Calculated properties

Formula; System; Functional; Remark; Adsorption-induced vacuum level shift ΔE_vac (relative to the surface without adsorbate) [eV]
hydroxylated α-cristobalite SiO2(101) (single silanols, 4.9 OH/nm²); adsorbed product of the step O-Sn(NMe2)3* + H → O-Sn(NMe2)2(NMeCH2)* + H2 (earlier: Sn(NMe2)4 binds at O-H and loses NMe2 as HNMe2), coverage 0.61 per nm²; r²SCAN on r²SCAN+rVV10 geometries; the product may have lower forms; -0.79
hydroxylated alpha-phase Al2O3 (0001) with 15.3 × 10¹⁴ bridging OH groups per cm²; reacted NH (turned into NH2 (with H from the slab, on O)), coverage 0.73 per nm²; r²SCAN on r²SCAN+rVV10 geometries; other products may be lower; 0.10
hydroxylated monoclinic HfO2(-111) surface (2.3 terminal OH/nm², 2.3 bridging OH/nm²); reacted EtCOOH (split into C3H5O2 (on Hf) and H (on O)), coverage 0.76 per nm²; r²SCAN on r²SCAN+rVV10 geometries; other products may be lower; -0.57